First-principles data

When trichloro(cyclopentadienyl)hafnium adsorbed on a full inhibitor layer of acetic acid (bound by AcOH + OH* → C2H3O2* + H2O; 3.4 per nm²) on amorphous SiO2 with 4.1 OH per nm² (1.45 nm² cell, gas at 10 Pa) is calculated with transition-state theory on ωB97M-V//r2SCAN+rVV10 (remark: not checked against measurements; one patch of a glass that a learned potential made; the slab has a lower form; with estimated vibrations), the log10 of the equilibrium fractional coverage by the intact molecule, ignoring reactions (250 °C) is -6.2.